At the PET-OMat-S+D3(BJ) (machine-learned potential) level, rhombohedral Ti$_2$PtNiSi$_2$ (No. 160) ([11-20] axis strained uniaxially by -1.2%) shows a volume of 15.2 Å³ per atom.